Formula  System  Functional  Remark  Log10 of the net rate per site in s⁻¹, ignoring competing reactions (150 °C)  Log10 of the net rate per site in s⁻¹, ignoring competing reactions (250 °C)  Log10 of the net rate per site in s⁻¹, ignoring competing reactions (350 °C)  Log10 of the net rate per site in s⁻¹, ignoring competing reactions (450 °C)
aminated (001) facet of monoclinic HfO2 with bridge sites occupied by NH2 at 3.8 groups/nm² and OH at 3.8 groups/nm²  reaction C4H9S* + H* → BuSH at a full inhibitor layer of butanethiol (bound by BuSH + NH2* → C4H9S* + NH3; 3.8 per nm²), 1.06 nm² surface unit cell  transition-state theory on r²SCAN+rVV10  this method missed its lab check on layers' densities and losses; a lower path may exist; the slab has a lower form  -1.1  2.7  5.2  6.7